HfSSe (space group P-3m1) by PBE+D3(BJ) => lattice constant a 3.654 Å, lattice constant c 11.85 Å, density 7.019 g/cm³, mean distance to the nearest neighbour 2.601 Å [measured: a = 3.682 Å (CdI2 type)]
MnFeAl2 (space group P4/mmm, #123) by GGA-PBE => volume 12.5 Å³ per atom
V3Fe3Sn2 (space group P-6m2), +1.5% uniaxial strain along [0001] by GGA-PBE => density of states within about 0.2 eV of the Fermi level 0.838 states/eV per atom, spin polarisation near the Fermi level 8.75 %, largest spin moment on one atom 2.084 μB, energy relative to the unstrained cell 1.561 meV/atom, uniaxial stress, positive in tension 2.493 GPa
CaHfNi2C2 (space group P-4m2), -3% biaxial strain in the (001) plane by r2SCAN meta-GGA => density of states within about 0.2 eV of the Fermi level 0.347 states/eV per atom